Simulation summary

Crystal	Symmetry	Functional	Atomic volume [Å³/atom]
BaLuO2Cl	Cmcm	HSE	19.9
LiFeI4	P-42c	r2SCAN+U	40.9